{"formula": "α-In2Se3 homobilayer in the AcBbA BcCaB configuration with both tetrahedrally coordinated sides at the interface", "case": "+2% equibiaxial strain, bottom-up stacking notation, uppercase anions", "xc": "optB86b-vdW", "remark": "not checked against measurements; a layer's own planes slip at some shifts, so it may keep its form only by symmetry; sensitive to the choice of valence shells", "interlayer spacing d (between the facing atomic planes) [Å]": 2.995}
{"formula": "antiparallel-stacked PtSe2 bilayer in the AbC AcB configuration", "case": "+4% equibiaxial strain, bottom-up stacking notation, uppercase anions", "xc": "rev-vdW-DF2", "remark": "not checked against measurements; sensitive to the choice of valence shells", "interlayer spacing d (between the facing atomic planes) [Å]": 2.677}
{"formula": "an antiparallel bilayer of SnS2 in AbC AcB stacking", "case": "under a vertical pressure of 1 GPa, sites lettered from the bottom, anions in capitals", "xc": "r²SCAN+rVV10", "remark": "not checked against measurements", "interlayer spacing d (between the facing atomic planes) [Å]": 2.906, "electrostatic potential offset between vacuum plateaus (top minus bottom) [mV]": 14.1, "ω_shear (rigid layers) [1/cm]": 23.1, "interlayer breathing mode frequency in the rigid-layer approximation [1/cm]": 39.6, "site-averaged interlayer electrostatic potential difference φ_upper − φ_lower [mV]": 14.4, "transferred electron density Δn (bottom layer → top layer) [×10¹² cm⁻²]": -0.47}
{"formula": "untwisted double-layer MoSe2 with staggered AbA BcB stacking order", "case": "-2% equibiaxial strain, bottom-up stacking notation, uppercase anions", "xc": "optB86b-vdW", "remark": "not checked against measurements; sensitive to the choice of valence shells", "interlayer spacing d (between the facing atomic planes) [Å]": 3.208}